Compound & Symmetry & Functional & Remark & Average Ca-site bond length (8 nearest neighbors) [Å] \\
\hline
CaCr2O5 & P2_1/m, No. 11 & DFT-PBEsol & not the ground state & 2.454 \\